{"compound": "Fe5Al4Si(010) surface", "space_group": "C2/m", "method": "r²SCAN", "WF [eV]": 4.43}
{"compound": "YZr3O", "space_group": "Pm-3m", "system": "(111) surface", "method": "r²SCAN", "WF [eV]": 3.86}
{"compound": "HfTa2C2(011) surface", "space_group": "Immm", "method": "GGA-PBEsol", "WF [eV]": 3.92}
{"compound": "Sn5Te6", "space_group": "R-3m", "system": "(0001) surface", "method": "r2SCAN+rVV10", "WF [eV]": 5.07}
{"compound": "Ta4Ni3(10-13) surface", "space_group": "P6/mmm", "system": "spin polarization neglected", "method": "r²SCAN", "WF [eV]": 4.14}
{"compound": "MnCo2Ga4", "space_group": "R-3m", "system": "(11-20) surface", "method": "r²SCAN", "WF [eV]": 4.67}
{"compound": "Nb3Si(110) surface", "space_group": "I-4", "method": "r²SCAN", "WF [eV]": 3.71}
{"compound": "Fe8Ni(60-1) surface", "space_group": "C2/m", "method": "r²SCAN", "WF [eV]": 4.90}
{"compound": "Ta5W3(103) surface", "space_group": "P4/mmm", "method": "r²SCAN", "WF [eV]": 4.54}
{"compound": "La2Cu2Ge3(112) surface", "space_group": "Cmcm", "method": "r²SCAN", "WF [eV]": 3.46}
{"compound": "KRh2P2", "space_group": "I4/mmm", "system": "(001) surface", "method": "r²SCAN", "WF [eV]": 1.13}
{"compound": "Th2Al3Si4(130) surface", "space_group": "Cmce", "method": "r²SCAN", "WF [eV]": 3.86}